First-principles data

RbCuMnN2 [P-4m2] by r²SCAN+rVV10 => density of electronic states g(E) within roughly 0.2 eV on either side of the Fermi level 0.334 states/eV per atom, spin polarisation of the electronic states near the Fermi level 99.99 %, largest on-site spin moment 3.397 μB
In2BSb3 [Imm2] by PBE+D3 (remark: doubtful) => density of electronic states g(E) within roughly 0.2 eV on either side of the Fermi level 0.076 states/eV per atom
Ga4InPSb4 [R3m], (10-10)-plane biaxial strain: +1% by vdW-DF-cx => density of electronic states g(E) within roughly 0.2 eV on either side of the Fermi level 0.066 states/eV per atom
MAX-phase GaMo2C, (0001)-plane biaxial strain: -2.4% by DFT (r2SCAN) => density of electronic states g(E) within roughly 0.2 eV on either side of the Fermi level 0.521 states/eV per atom